| compound | symmetry | system | functional | result |
|---|---|---|---|---|
| Ti2Mo5 | C2/m | - | MACE-MPA-0 (machine-learned potential) | Voigt–Reuss–Hill shear modulus 79.52 GPa; Young's modulus (Voigt–Reuss–Hill average) 214.9 GPa; VRH Poisson's ratio 0.351; longitudinal sound speed in the polycrystalline material 6.347 km s⁻¹; polycrystalline transverse sound velocity 3.040 km s⁻¹; Debye temperature ΘD from the average sound velocity 405.0 K |
| GeSb2Se4 | R-3m | (11-20) surface, 7.7 Å film | DFT-PBEsol | mean nearest-neighbor separation 2.512 Å; separation of the film's two opposite outermost atomic planes 8.327 Å; shortest nearest-neighbor distance 2.412 Å |